Computed values

When PdSr₂Ba₆ (Fm-3m) is calculated with r2SCAN, the enthalpy of formation is -0.16 eV per atom.
We ran r2SCAN on RhRu₃Zr₄ (Pmmm) and found that its density of states at the Fermi level is 0.51 per eV per atom.
When CdCu₂SiTe₂Se₂ (Fmm2) is calculated with r2SCAN+rVV10, the bandgap pressure coefficient αP is 44.6 meV/GPa, the calculated slope of Eg versus the natural logarithm of volume is -2.78 eV, the calculated direct band gap deformation potential ∂Eg,dir/∂ln V is -2.78 eV and the bulk modulus −V(∂P/∂V) is 62.2 GPa.
We ran r2SCAN on WScN₃ (P2₁/m) and found that its energy separation between the two highest valence bands is 0.32 eV.